First-principles data

Compound; Symmetry; Case; Functional; Remark; Formation energy [eV]
Ni3 Pt1 Si4; Pmc2_1; neutral Pt interstitial (Pt_i), 32-atom cell, from the pure elements; DFT (r2SCAN); doubtful: it includes the strain energy of another functional's geometry; 0.04
Hf1 O8 Ti1 Zr2; Cmm2; neutral O monovacancy (V_O) (site 4 of 4), 24-atom cell, from the pure elements; DFT (PBEsol); -; 6.40
C2 Si1 Ti1; P3m1; neutral C-on-Si antisite (C_Si) (site 2 of 4), 48-atom cell, from the pure elements; DFT (PBE); -; 4.15
Ge1 Si7 Ti4; C2; neutral Ge-on-Si antisite (Ge_Si) (site 4 of 5), 24-atom cell, from the pure elements; MACE-MPA-0 (machine-learned potential); -; 0.37
Ge3 O8 Si1; P2/m; neutral Ge monovacancy (V_Ge) (site 1 of 2), 48-atom cell, from the pure elements; PET-OMat-S (machine-learned potential); -; 10.88
Al2 As1 In2 P3; Amm2; neutral Al monovacancy (V_Al) (next to 2 As and 2 P), 32-atom cell, from the pure elements; MACE-MPA-0 (machine-learned potential); -; 3.40
Cd1 Mg1 O6 Zn4; P3m1; neutral Zn monovacancy (V_Zn) (site 3 of 4), 36-atom cell, from the pure elements; MACE-MPA-0 (machine-learned potential); -; 4.29
Ga1 In1 Sb2; P3m1; neutral In-on-Ga antisite (In_Ga), 36-atom cell, from the pure elements; PET-OMat-S (machine-learned potential); -; -0.02
3R-ZnIn2S4; -; neutral Zn-on-In antisite (Zn_In) (4-fold site), 28-atom cell, from the pure elements; rev-vdW-DF2; -; -0.08
As1 In6 P3 Sb2; P3m1; neutral Sb-on-In antisite (Sb_In) (site 6 of 6), 36-atom cell, from the pure elements; SevenNet-0 (machine-learned potential); -; 0.91
Al1 C3 Hf2 W2; P-3m1; neutral Al monovacancy (V_Al), 48-atom cell, from the pure elements; SevenNet-0 (machine-learned potential); -; 1.91
Ge1 O8 Si2 Sn1; Imm2; neutral interstitial H atom (H_i), 36-atom cell, from the pure elements; MACE-MPA-0 (machine-learned potential); -; 0.47
Ge1 Se1 Sn1 Te1; Pm; neutral Se monovacancy (V_Se) (next to 3 Ge), 32-atom cell, from the pure elements; r2SCAN+rVV10; -; 2.33
2H-WSe2; P63/mmc; neutral Se vacancy, 24-atom cell, W-rich; PBE+D3(BJ); -; 2.38
IrCoSi4; R-3m; neutral Si vacancy (10-fold site), 24-atom cell, from the pure elements; DFT (PBE); doubtful: it includes the strain energy of another functional's geometry; 2.30
ZnAl2O4 spinel; Fd-3m; neutral H interstitial, 28-atom cell, from the pure elements; DFT-LDA; doubtful: it includes the strain energy of another functional's geometry; 2.41
Ba2 O6 Sn1 Ti1; Amm2; neutral Ba monovacancy (V_Ba), 30-atom cell, from the pure elements; SevenNet-l3i5 (machine-learned potential); -; 8.33
S1 Se3 Sr4; Pm-3m; neutral S monovacancy (V_S), 32-atom cell, from the pure elements; revPBE+D3(BJ); -; 5.40
Ge1 Sb4 Te4; P-3m1; neutral Sb-on-Ge antisite (Sb_Ge), 36-atom cell, from the pure elements; PET-OMat-S (machine-learned potential); -; 0.31
Mo1 S8 W3; Pmm2; neutral S monovacancy (V_S) (site 3 of 4), 24-atom cell, from the pure elements; PBE+D3(BJ); -; 3.45
Co1 Ni2 Si6; P-3m1; neutral Si monovacancy (V_Si) (next to 4 Ni), 36-atom cell, from the pure elements; MACE-MPA-0 (machine-learned potential); -; 0.84
C2 Hf2 N3 Ti3; R3m; neutral C monovacancy (V_C) (next to 3 Hf and 3 Ti), 40-atom cell, from the pure elements; LAK; doubtful: it includes the strain energy of another functional's geometry; 1.77
ZrTiN2; C2/m; neutral Ti vacancy (site 2 of 2), 24-atom cell, from the pure elements; DFT (PBEsol); -; 3.45
Al5 As2 P1 Sb2; Cm; neutral As-on-Al antisite (As_Al) (next to 3 As and 1 Sb), 30-atom cell, from the pure elements; PET-OMAD-S (machine-learned potential); -; 1.86